DFT results

Ba11P10 [No. 71] was studied in r²SCAN+rVV10, where its mean Ba Bader volume equals 28.2 Å³ and its mean P Bader volume equals 33.7 Å³.

Within r²SCAN+rVV10, TlCeAlS4 [No. 11] is found to have a mean Tl Bader volume of 30.3 Å³, a mean Ce Bader volume of 18.6 Å³, a mean Al Bader volume of 4.8 Å³ and a mean S Bader volume of 29.6 Å³.

Within r²SCAN, TmCoIn5 [No. 123] is found to have a mean Tm Bader volume of 16.9 Å³, a mean Co Bader volume of 15.6 Å³ and a mean In Bader volume of 23.8 Å³.

Within r²SCAN, MgIrGa2 [No. 14] is found to have a mean Mg Bader volume of 6.1 Å³, a mean Ir Bader volume of 27.2 Å³ and a mean Ga Bader volume of 16.3 Å³.